Simulation summary

SevenNet-l3i5 (machine-learned potential) gives anti-ThCr2Si2-type La2BiO2 (biaxially strained by +1.6% in the (001) plane) (remark: without LO-TO splitting) a highest zone-center phonon of 397 cm-1.
DFT-PBEsol predicts that Al1 N3 Sc2 (space group #59) has a hole mass (harmonic mean over directions) of 0.397 m_e, a shear modulus (Hill average) of 159.9 GPa, a Young's modulus (Hill average) of 387.6 GPa, a Poisson's ratio (Hill average) of 0.212 and a longitudinal speed of sound in a polycrystal of 10.11 km/s.
DFT-PBEsol gives YC (space group R-3m) a density of states within about 0.2 eV of the Fermi level of 0.507 states/eV per atom, a mean Fermi velocity of 3.776 10⁵ m/s, a Drude plasma energy (mean over directions) of 4.460 eV, a Drude plasma energy (in the basal plane) of 5.315 eV, a Drude plasma energy (along c) of 1.779 eV and a resistivity times mean free path, ρλ (mean over directions) of 12.42 10⁻¹⁶ Ω m².
SOGGA gives MgHfAu2 (space group Fm-3m) a volume of 17.8 Å³/atom.
DFT-PBEsol predicts that PbMgCd2Zn2Se6 (space group Cm) has a formation energy of -0.64 eV/atom.
DFT-PBEsol gives Cd1 Mg2 Ru1 (space group #44) a density of states within about 0.2 eV of the Fermi level of 0.526 states/eV per atom, a mean Fermi velocity of 4.284 10⁵ m/s, a shear modulus (Hill average) of 36.77 GPa, a Young's modulus (Hill average) of 96.93 GPa, a Drude plasma energy (mean over directions) of 4.250 eV and a resistivity times mean free path, ρλ (mean over directions) of 13.59 10⁻¹⁶ Ω m².
MACE-MPA-0 (machine-learned potential) gives In2 Sb1 Se1 (space group #123) (remark: without LO-TO splitting) a highest zone-center phonon of 117 cm-1.
DFT-PBEsol predicts that Nb1 Ru1 Ta1 W1 (space group #216) has a density of 14.64 g/cm³, a mean distance to the nearest neighbour of 2.740 Å, a lattice constant a of 6.328 Å and a mean distance from the Nb site to its 8 nearest neighbours of 2.740 Å.
MACE-MPA-0 (machine-learned potential) gives Pt2PdCu3 (space group P4/mmm) a formation energy of -0.13 eV/atom.
DFT-PBEsol gives Cd4 Mg1 S2 Se3 (space group #44) (+3% (001) biaxial strain, out-of-plane dimension fixed) (remark: doubtful) a static dielectric constant of 10.8.
DFT-r2SCAN gives Br1 I2 Li2 Na1 (space group #139) (2 GPa) a volume of 25.0 Å³/atom.
DFT-r2SCAN predicts that Ag2 Mg1 Se4 Si1 (space group #121) (remark: without LO-TO splitting) has a highest zone-center phonon of 411 cm-1.
rev-vdW-DF2 gives Al1 Ba1 Ge2 In1 (space group #156) a density of states within about 0.2 eV of the Fermi level of 0.157 states/eV per atom.
r2SCAN+rVV10 predicts that O8 Pt4 Sr1 (space group #166) (same cell size and shape as SrNi4O8) has a density of states within about 0.4 eV of the Fermi level of 0.545 states/eV per atom.
r2SCAN+D3(BJ) gives Mo1 Se3 Ta1 Te1 (space group #156) a lowest optical phonon at the zone centre (negative if imaginary) of 21.46 cm⁻¹.
MACE-MPA-0 (machine-learned potential) gives Cs1 K1 O3 Pb2 (space group #5) a formation energy of -1.35 eV/atom.
DFT-r2SCAN gives CaBeSi2As4 (space group I-4) a formation energy of -0.29 eV/atom.
PET-MAD-S 1.6 (machine-learned potential) predicts that Al4 Ga1 In1 N6 (space group #156) has a bulk modulus of 186 GPa.
rigid-ion Morse (force field) predicts that Al4 O8 Ti1 (space group #12) has a shear modulus (Hill average) of 92.58 GPa, a Young's modulus (Hill average) of 239.3 GPa, a Poisson's ratio (Hill average) of 0.292, a longitudinal speed of sound in a polycrystal of 9.251 km/s, a transverse speed of sound in a polycrystal of 5.011 km/s and an elastic Debye temperature of 777.1 K.
DFT-PBEsol gives Cd1 Ni4 Yb1 (space group #216) (biaxially strained by -3% in the (111) plane) (remark: without LO-TO splitting) a highest zone-center phonon of 352 cm-1.
PET-OMAD-S (machine-learned potential) predicts that PbCd3S4 (space group Cm) has a volume of 25.2 Å³/atom.
DFT-PBEsol predicts that C3 Ga2 Sc1 Zr6 (space group #12) (remark: without LO-TO splitting) has a highest zone-center phonon of 598 cm-1.
WC gives Pd3 W1 (space group #139) (uniaxial strain ∥ [110]: +2%, transverse dimensions constant) a density of states within about 0.2 eV of the Fermi level of 0.694 states/eV per atom and a mean Fermi velocity of 3.745 10⁵ m/s.
PET-MAD-S 1.6 (machine-learned potential) predicts that Mo2 Pt1 Ti1 (space group #40) has a bulk modulus of 210 GPa.